Computed values

| formula | space group | system | functional | density of states within about 0.4 eV of the Fermi energy [states/eV per atom] | strain energy [meV/atom] | mean in-plane normal stress in the tension-positive convention [GPa] |
|---|---|---|---|---|---|---|
| WMo2N3 | P-3m1 | biaxially strained by +1% in the (0001) plane | GGA-PBEsol | 0.457 | 4.218 | 6.982 |